Calculated properties

Compound, Space group, Theory, Remark, Energy relative to the composition-weighted average of Ti₂N₂O and Zr₂N₂O in their C2/m forms [meV atom⁻¹]
ZrTi₃N₄O₂, Cm, MACE-MPA-0 (machine-learned potential), doubtful: the cell and its end members may not have kept one structure, 4.636
Zr₃TiN₄O₂, Cm, DFT-PBEsol, doubtful: the cell and its end members may not have kept one structure, -8.857